1. B2 Mn2 Ni1 Rh5 in P4/mbm: r2SCAN meta-GGA number of 2p electrons per boron atom in filled states 2.4, occupied B 2p band center relative to the Fermi level -4.82 eV
2. Ba2 Co9 O14 in R3̄: r2SCAN+U bulk modulus B0 157 GPa
3. Mn1 Pd14 Sb1 in P4/mmm: r2SCAN meta-GGA DOS at the Fermi level 1.01 per eV per atom
4. SnW2O8 in P2/c: r2SCAN meta-GGA second-order elastic constant C46 -0.8 GPa